{"compound": "YI₃", "space_group": "No. 148", "method": "r2SCAN+rVV10", "computed bandgap energy [eV]": 3.09}
{"compound": "PbMg", "space_group": "No. 187", "method": "r²SCAN", "computed bandgap energy [eV]": 0.00}